Simulation summary

chalcopyrite silver thioaluminate (110) (No. 122) by r2SCAN+rVV10 -> surface energy 0.70 J m⁻²
Sb2SeBr4 (P1) by DFT-HSE06 -> calculated smallest valence-to-conduction band separation at the same k-point 2.92 eV, calculated band-gap energy (incl. SOC) 2.56 eV
KLaS2 (R-3m) by r2SCAN+rVV10, without spin-orbit coupling, at 300 K -> electron density-of-states effective mass 1.63 m_e, hole density-of-states effective mass 3.11 m_e
Mg8Hg3ReTe12 (P1) by r2SCAN+rVV10 -> formation enthalpy -0.57 eV/atom
Y5Ni2Sn (I4/mcm), interstitial H by DFT-r2SCAN -> total magnetic moment of the cell with one extra H atom relative to the pristine cell -0.49 Bohr magnetons
KAl2PSe2 (P-4m2) by DFT-HSE06 -> calculated smallest valence-to-conduction band separation at the same k-point 2.66 eV
cubic HgAl2O4 (311) (No. 227) by DFT-r2SCAN -> surface energy 1.10 J m⁻²
tetragonal Ba2CaMoO6 (001) (No. 87), against: GaAs by HSE06, as a correction to r2SCAN+rVV10 (remark: from the mean of two faces 1.1 eV apart; about 1.1 eV more on a face of like energy) -> ionization energy (HSE06) 5.82 eV, electron affinity (EA) from the HSE06 hybrid functional 2.27 eV
orthorhombic CdBeTe2 (No. 29) by HSE06 with spin-orbit coupling where it matters, at 300 K -> hole density-of-states effective mass (HSE06) 0.54 m_e
cubic TaRuAs (No. 216) by DFT-r2SCAN -> total magnetic moment per atom 0.00 μ_B/atom
monoclinic Bi31MoAs16S32 (No. 6) by r2SCAN+rVV10 (remark: the magnetic order is undecided) -> total magnetic moment per atom 0.04 μ_B/atom
trigonal CsSc2ThTe2 (No. 164) by DFT-r2SCAN -> average volume per atom 33.1 Å³ per atom
orthorhombic KSi3As3 (No. 55) by DFT-HSE06 -> calculated band gap 2.02 eV
Cs3CaSn2Br9 (P-3c1), interstitial H by the study of a defect (r2SCAN+rVV10, against HSE06's band edges) -> formation energy of H_i⁺ at the VBM 1.07 eV, E_form (mid-gap Fermi level, growth conditions favoring the defect) 1.25 eV
monoclinic LaYCu6Ga4Rh4O24 (No. 10) by DFT-r2SCAN -> formation enthalpy -1.52 eV/atom
rhombohedral Ba2MnTiO6 (No. 160) by DFT-r2SCAN -> formation enthalpy -3.02 eV/atom
MgInAlS4 (Pnma) by DFT-HSE06 -> calculated smallest valence-to-conduction band separation at the same k-point 3.15 eV, calculated band-gap energy (incl. SOC) 3.15 eV
Sc6WN8 (R3m) by DFT-r2SCAN -> calculated band gap 0.77 eV
rhombohedral Pb8Cd(BO3)6 (No. 148) by DFT-r2SCAN -> formation enthalpy -1.91 eV/atom
rhombohedral CaC6 (No. 166) by r2SCAN+rVV10 -> formation enthalpy -0.07 eV/atom
tetragonal Zr4V4Ge3Si (No. 99) by DFT-r2SCAN -> average volume per atom 17.0 Å³ per atom
triclinic Cu2SiSe3 (No. 1), hydrogen interstitial defect by r2SCAN, against HSE06's band edges -> depth of the donor charge transition level from the CBM 0.85 eV, acceptor level position above Ev 0.38 eV, depth of the deepest CTL from the closest band edge 0.38 eV, formation energy of H_i⁺ at the VBM 1.28 eV
tetragonal Rh4AgIn5 (No. 83) by r2SCAN+rVV10 -> formation enthalpy -0.41 eV/atom
tetragonal Ru4Zn2Si3 (110) (No. 139) by DFT-r2SCAN -> r2SCAN energy change on adsorption of H2 without dissociation -0.80 eV